Computed values

Ga2SiS5 (P21/c)
functional: r²SCAN+rVV10
net magnetic moment: 0.00 μB/atom

Sc2Te2Se (P-1)
functional: r²SCAN+rVV10
density: 5.07 g/cm³
energy above competing phases: 15 meV/atom
cohesive energy: 4.83 eV/atom

GaSiBO5 (Cmcm)
functional: DFT (r2SCAN)
formation energy: -2.40 eV/atom

MgMn2Te3 (P63/mcm)
functional: r²SCAN+rVV10
density: 5.77 g/cm³
energy above competing phases: 28 meV/atom
cohesive energy: 3.40 eV/atom